First-principles data

1. Y₃O in R-3c, #167: r2SCAN net magnetization 0.00 μB per atom
2. GeIrSe in P21: r2SCAN+rVV10 net magnetization 0.00 μB per atom
3. Fe₄HfP₂ in P4₂/mnm, #136: r2SCAN net magnetization 1.31 μB per atom
4. α-ZnP2 in P43212: r2SCAN net magnetization 0.00 μB per atom
5. CdHg₂TeSe₂ in Cmc2₁, #36: r2SCAN+rVV10 net magnetization 0.00 μB per atom
6. Ga₃Ru₄Ta in I4/mmm, #139: r2SCAN+rVV10 net magnetization 0.00 μB per atom
7. Ba3Mg2Bi4 in C2/m: r2SCAN+rVV10 net magnetization 0.00 μB per atom
8. CdBe2Se3 in Fdd2: r2SCAN+rVV10 net magnetization 0.00 μB per atom
9. fluorite-type CoSi₂ in Fm-3m, #225: PBEsol net magnetization 0.00 μB per atom
10. Ga₂AgLiS₄ in Pc, #7: r2SCAN net magnetization 0.00 μB per atom
11. SnAl₄C₄ in P6₃mc, #186: r2SCAN net magnetization 0.00 μB per atom
12. SnTe in Pnma: vdW-DF3-opt2 net magnetization 0.00 μB per atom
13. ZrCo3B2 in P6/mmm: r2SCAN net magnetization 0.02 μB per atom
14. Zn2GeSe4 in I-4: HSE06 net magnetization 0.00 μB per atom
15. Cd₉Cu₂La in I4₁/amd, #141: r2SCAN net magnetization 0.00 μB per atom
16. PbSb₄Te₇ in P-3m1, #164: vdW-DF3-opt2 net magnetization 0.00 μB per atom